{"compound": "reaction Si2H6* → 2 SiH3* on Si-terminated NiSi2(111) precovered with 3.3 acac per nm²", "system": "1.54 nm² cell, acac: acetylacetonate", "method": "rev-vdW-DF2", "remark": "this method missed its lab check on clean surfaces' barriers", "E_TS − E_IS, with the adsorbed reactant as initial state [eV]": 1.31, "activation energy of the reverse reaction from the separately adsorbed products [eV]": 2.06, "apparent activation energy relative to the gas-phase reactant [eV]": 1.01}
{"compound": "Ru(10-15): O2* → 2 O*", "method": "optB88-vdW//rev-vdW-DF2", "remark": "the same calculation in rev-vdW-DF2 missed its lab check; it probably has a faster way to split", "E_TS − E_IS, with the adsorbed reactant as initial state [eV]": 0.00, "apparent activation energy relative to the gas-phase reactant [eV]": -2.86}
{"compound": "dissociation of adsorbed CH2CHO into adsorbed CHCHO and H on Mo(321)", "method": "RPBE//rev-vdW-DF2", "E_TS − E_IS, with the adsorbed reactant as initial state [eV]": 0.54}
{"compound": "acetylacetonate-loss step Al(C5H7O2)(CH3)* → Al(CH3)* + C5H7O2* on IrAl(110) (mixed Al/Ir termination)", "system": "acac: acetylacetonate", "method": "rev-vdW-DF2", "remark": "this method missed its lab check; the saddle has no imaginary mode on a rigid slab; the surface itself rearranges; DFT didn't follow the whole path", "E_TS − E_IS, with the adsorbed reactant as initial state [eV]": 1.33}
{"compound": "CH3CCHCCH* → CH2CCHCCH* + H* on Al/Co-terminated CoAl(110)", "method": "rev-vdW-DF2", "remark": "this method missed its lab check", "E_TS − E_IS, with the adsorbed reactant as initial state [eV]": 0.72}
{"compound": "RhCl(PF3)2* → Rh(PF3)2* + Cl* on Rh(111) with 6.4 × 10¹⁴ Cl atoms/cm² present beforehand", "system": "1.57 nm² cell", "method": "RPBE//rev-vdW-DF2", "remark": "the reactant is unbound in this method, so this means little", "E_TS − E_IS, with the adsorbed reactant as initial state [eV]": 0.43}
{"compound": "the reaction MoBr4* → MoBr3* + Br* on Si-terminated tetragonal MoSi2(112)", "method": "rev-vdW-DF2", "remark": "this method missed its lab check; it probably has a faster way to split", "E_TS − E_IS, with the adsorbed reactant as initial state [eV]": 0.05, "apparent activation energy relative to the gas-phase reactant [eV]": -2.93}
{"compound": "splitting of Al(CH2CHCH2)(C2H5)2* into Al(CH2CHCH2)(C2H5)* + C2H5* on the mixed aluminum/nickel-terminated NiAl(110) surface", "method": "r2SCAN+rVV10//rev-vdW-DF2", "remark": "the same calculation in rev-vdW-DF2 missed its lab check", "E_TS − E_IS, with the adsorbed reactant as initial state [eV]": 0.39, "apparent activation energy relative to the gas-phase reactant [eV]": -1.33}
{"compound": "reaction AlCpCl* → AlCl* + (Cp)* on Al-terminated γ-TiAl(110)", "method": "optB88-vdW//rev-vdW-DF2", "remark": "the same calculation in rev-vdW-DF2 missed its lab check; the saddle has no imaginary mode on a rigid slab", "E_TS − E_IS, with the adsorbed reactant as initial state [eV]": 0.41}
{"compound": "dissociation of adsorbed SiCl3CH3 into adsorbed CH3 and SiCl3 on the Si-terminated CoSi2(111) surface", "method": "RPBE//rev-vdW-DF2", "remark": "a structure isn't fully relaxed; the reactant is unbound in this method, so this means little", "E_TS − E_IS, with the adsorbed reactant as initial state [eV]": 1.95}
{"compound": "dissociation of adsorbed CH3CH(CH3)OH into adsorbed CH3CH(CH3)O and adsorbed H on the Si-terminated (021) surface of C49-TiSi2 (indexed with a < c < b)", "method": "r2SCAN+rVV10//rev-vdW-DF2", "remark": "the same calculation in rev-vdW-DF2 missed its lab check", "E_TS − E_IS, with the adsorbed reactant as initial state [eV]": 0.37, "apparent activation energy relative to the gas-phase reactant [eV]": -0.35}
{"compound": "dissociation of adsorbed CH2CHC into adsorbed CH2CC and H on Ir(211)", "method": "r2SCAN+rVV10//rev-vdW-DF2", "remark": "the same calculation in rev-vdW-DF2 missed its lab check", "E_TS − E_IS, with the adsorbed reactant as initial state [eV]": 0.38}
{"compound": "the reaction CH3C(CH)O* → CH3C(C)O* + H* on Cu(111)", "method": "r2SCAN+rVV10//rev-vdW-DF2", "remark": "the same calculation in rev-vdW-DF2 missed its lab check", "E_TS − E_IS, with the adsorbed reactant as initial state [eV]": 1.48}
{"compound": "CH3CH(OH)CH2NCH2* dissociation to CH3CH(O)CH2NCH2* + H* on Ni-terminated δ-Ni2Si(100) (cell axes ordered b < a < c)", "method": "r2SCAN+rVV10//rev-vdW-DF2", "remark": "the same calculation in rev-vdW-DF2 missed its lab check", "E_TS − E_IS, with the adsorbed reactant as initial state [eV]": 0.80, "apparent activation energy relative to the gas-phase reactant [eV]": -1.38}
{"compound": "splitting of Rh(CH2CHCH2)3* into Rh(CH2CHCH2)2* + CH2CHCH2* on the mixed aluminum/rhodium-terminated RhAl(110) surface", "method": "rev-vdW-DF2", "remark": "this method missed its lab check; only an estimate, as no saddle converged", "E_TS − E_IS, with the adsorbed reactant as initial state [eV]": 0.78, "apparent activation energy relative to the gas-phase reactant [eV]": -0.02}
{"compound": "P(CH3)2(ads) → PCH3(ads) + CH3(ads) on Al-terminated theta-CuAl2(001)", "method": "optB88-vdW//rev-vdW-DF2", "remark": "the same calculation in rev-vdW-DF2 missed its lab check", "E_TS − E_IS, with the adsorbed reactant as initial state [eV]": 1.38}
{"compound": "the reaction CH2C(CH2)C(CH2)CH2* → CH2C(CH)C(CH2)CH2* + H* on Ru/Si-terminated CsCl-type RuSi(110)", "method": "rev-vdW-DF2", "remark": "this method missed its lab check", "E_TS − E_IS, with the adsorbed reactant as initial state [eV]": 0.95}